Computed values

CHCCHCHCCH adsorbed on W(110)
functional: rev-vdW-DF2
minimum adsorbate–surface C–W distance: 2.18 Å
longest carbon-carbon bond length in the adsorbate: 1.47 Å